DFT results

Sn3S5Se in P31m, trigonal, +1.5% (0001) biaxial strain / r2SCAN+D3(BJ) / calculated Eg: 1.44 eV
Sn3NO4F3 in R3, rhombohedral / HISS / calculated Eg: 3.25 eV